Calculated properties

compound & space group & functional & remark & result \\
\hline
ZrTe$_{3}$(001)/BAs(110) & - & r²SCAN+rVV10 with HSE06 band edges & this method failed a lab check: a barrier's change between two metals on one substrate & Schottky barrier to the conduction band 1.46 eV; Schottky barrier to the valence band 0.295 eV \\
GaCa$_{3}$As$_{3}$ & Pnma & HSE06 with spin-orbit coupling where it matters, averaged at 300 K, over all directions & - & ⟨m$_{h}$*⟩ (HSE06) 0.40 m_e \\
hexagonal C(0001) grown on CuAl$_{2}$(110) & - & r²SCAN+rVV10 & - & work of separation 0.400 J m-2; smallest cross-interface atomic separation 3.10 Å; contact potential -0.315 eV \\
β-Ga$_{2}$O$_{3}$/β-Al$_{1.25}$In$_{0.25}$Ga$_{0.5}$O$_{3}$, coherently strained to ($\bar{2}$01)-oriented β-Ga$_{2}$O$_{3}$ & - & a dielectric-dependent hybrid+SOC & this method failed a lab check: barrier for holes & valence-band edge of the first layer above that of the second layer 0.130 eV \\